DFT results

tetragonal BiY2O2 [#139], neutral vacant Y site, 25-atom cell, μi = μi(pure element) / SevenNet-0 (machine-learned potential) / defect formation enthalpy ΔHf 5.6 eV
cubic TiHf3N4 [#221], neutral H at an interstitial site, 32-atom cell, μi = μi(pure element) / r2SCAN+rVV10 (remark: doubtful: it includes the strain energy of another functional's geometry) / defect formation enthalpy ΔHf 1.6 eV
cubic Ag2Na [#227], neutral O at an interstitial site, 24-atom host supercell, Ag-rich regime / MACE-MPA-0 (machine-learned potential) / defect formation enthalpy ΔHf -1.1 eV
orthorhombic RhRu11 [#38], neutral vacant Ru site (site 7 of 8), 36-atom host supercell, Ru-rich regime / DFT-r2SCAN / defect formation enthalpy ΔHf 2.8 eV